DFT results

[DFT-LDA] Sn5Si7 (#8): mean density of states in a window of roughly ±0.4 eV centred on E_F = 0.135 states/eV per atom